DFT results

aqueous [Ni(C2H2N3)(H2O)5]⁺, octahedral, triplet, ligand bound by 1 ring N; ligand, in any protonation state: 1,2,3-triazole | ωB97M-V/SMD//B3LYP-D4 with no outer waters | Ni–ligand Wiberg bond order (ring N donor) 0.26 | WBI_min(Ni–OH2) 0.15 | maximum Ni–OH₂ Wiberg bond index 0.16